r²SCAN+U predicts that Mn₃Fe₂VP₆O₂₄ in P1, No. 1 has a 3p orbital population per P atom (occupied states) of 1.0, a centre of gravity of the occupied P 3p states with respect to the top of the valence band of -6.27 eV, a 2p orbital population per O atom (occupied states) of 5.0 and a centre of gravity of the occupied O 2p states with respect to the top of the valence band of -4.10 eV. r²SCAN+U gives the cesium cadmium nickel fluoride Cs₂CdNiF₆ in Fm-3m, No. 225 a 5p orbital population per Cs atom (occupied states) of 5.9, a centre of gravity of the occupied Cs 5p states with respect to the top of the valence band of -5.02 eV, a 4d orbital population per Cd atom (occupied states) of 10, a centre of gravity of the occupied Cd 4d states with respect to the top of the valence band of -5.92 eV, a 3d orbital population per Ni atom (occupied states) of 8.1 and a centre of gravity of the occupied Ni 3d states with respect to the top of the valence band of -1.71 eV. r2SCAN meta-GGA gives BaGa₂P₄O₁₄ in P-1, No. 2 a 5p orbital population per Ba atom (occupied states) of 6.0, a centre of gravity of the occupied Ba 5p states with respect to the top of the valence band of -10.20 eV, a 4s orbital population per Ga atom (occupied states) of 0.5, a centre of gravity of the occupied Ga 4s states with respect to the top of the valence band of -7.39 eV, a 4p orbital population per Ga atom (occupied states) of 0.8 and a centre of gravity of the occupied Ga 4p states with respect to the top of the valence band of -5.24 eV. r2SCAN meta-GGA gives BiSrO₂F in P2₁/m, No. 11 a 6s orbital population per Bi atom (occupied states) of 1.6, a centre of gravity of the occupied Bi 6s states with respect to the top of the valence band of -8.29 eV, a 6p orbital population per Bi atom (occupied states) of 1.5, a centre of gravity of the occupied Bi 6p states with respect to the top of the valence band of -3.05 eV, a 2p orbital population per O atom (occupied states) of 5.1 and a centre of gravity of the occupied O 2p states with respect to the top of the valence band of -1.92 eV. r2SCAN meta-GGA predicts that LaCoSn₂ intermetallic in Cmcm, No. 63 has a 5d orbital population per La atom (occupied states) of 2.3, an occupied La 5d band centre relative to E_F of -2.38 eV, a 4f orbital population per La atom (occupied states) of 0.2, an occupied La 4f band centre relative to E_F of -1.46 eV, a 3d orbital population per Co atom (occupied states) of 7.9 and an occupied Co 3d band centre relative to E_F of -1.66 eV. r2SCAN meta-GGA predicts that CaZn₂O₁₀P₂ in Pbcn, No. 60 has a 3d orbital population per Zn atom (occupied states) of 9.9, a centre of gravity of the occupied Zn 3d states with respect to the top of the valence band of -3.90 eV, a 3p orbital population per P atom (occupied states) of 1.0, a centre of gravity of the occupied P 3p states with respect to the top of the valence band of -4.86 eV, a 2p orbital population per O atom (occupied states) of 4.9 and a centre of gravity of the occupied O 2p states with respect to the top of the valence band of -3.09 eV. r²SCAN+U gives Ni₃TiP₄O₁₆ in Pm, No. 6 a 3d orbital population per Ni atom (occupied states) of 8.1, an occupied Ni 3d band centre relative to E_F of -3.05 eV, a 3d orbital population per Ti atom (occupied states) of 1.9, an occupied Ti 3d band centre relative to E_F of -4.19 eV, a 3p orbital population per P atom (occupied states) of 1.0 and an occupied P 3p band centre relative to E_F of -5.52 eV. r2SCAN meta-GGA gives the copper gold aluminum selenide Cu₂AuAlSe₄ in I-42m, No. 121 a 3d orbital population per Cu atom (occupied states) of 9.6, an occupied Cu 3d band centre relative to E_F of -2.29 eV, a 5d orbital population per Au atom (occupied states) of 9.6, an occupied Au 5d band centre relative to E_F of -3.71 eV, a 3p orbital population per Al atom (occupied states) of 1.7 and a 4p orbital population per Se atom (occupied states) of 4.7. r²SCAN+rVV10 predicts that SbBr₁₁ in P-1, No. 2 has a 5s orbital population per Sb atom (occupied states) of 1.4, a centre of gravity of the occupied Sb 5s states with respect to the top of the valence band of -10.01 eV, a 5p orbital population per Sb atom (occupied states) of 2.4, a 4p orbital population per Br atom (occupied states) of 5.1 and a centre of gravity of the occupied Br 4p states with respect to the top of the valence band of -1.86 eV. r2SCAN meta-GGA predicts that HfMoAg intermetallic in P4/nmm, No. 129 has a 5d orbital population per Hf atom (occupied states) of 3.0, an occupied Hf 5d band centre relative to E_F of -2.33 eV, a 4d orbital population per Mo atom (occupied states) of 5.2, an occupied Mo 4d band centre relative to E_F of -2.31 eV, a 4d orbital population per Ag atom (occupied states) of 9.7 and an occupied Ag 4d band centre relative to E_F of -5.57 eV. r2SCAN meta-GGA gives HfRu3Ga2 in P-3m1 a 5d orbital population per Hf atom (occupied states) of 2.8, an occupied Hf 5d band centre relative to E_F of -2.93 eV, a 4d orbital population per Ru atom (occupied states) of 7.4, an occupied Ru 4d band centre relative to E_F of -2.14 eV, a 4s orbital population per Ga atom (occupied states) of 1.0 and an occupied Ga 4s band centre relative to E_F of -7.29 eV. r²SCAN+U gives Ce2AtBr5 in Pm a 5d orbital population per Ce atom (occupied states) of 1.6, a 4f orbital population per Ce atom (occupied states) of 1.2, a centre of gravity of the occupied Ce 4f states with respect to the top of the valence band of -0.35 eV, a 6p orbital population per At atom (occupied states) of 5.2, a centre of gravity of the occupied At 6p states with respect to the top of the valence band of -0.95 eV and a 4p orbital population per Br atom (occupied states) of 5.3.